Simulation summary

## one Pt atom adsorbed on 6% biaxially tensile-strained free-standing pristine monolayer 1H-MoS₂, adsorption site, 81-atom periodic sheet
HSE06+rVV10 on r2SCAN+rVV10 geometries results
E_HOMO − E_vac (atom side): -5.91 eV
E_LUMO vs. vacuum level on the side with the atom: -5.10 eV

## Re adatom on a free-standing GaS monolayer containing a single top-layer S vacancy, deposited from above, final relaxed position, 63 atoms in the periodic sheet
HSE06+rVV10 on r2SCAN+rVV10 geometries results
E_HOMO − E_vac (atom side): -6.49 eV
E_LUMO vs. vacuum level on the side with the atom: -3.91 eV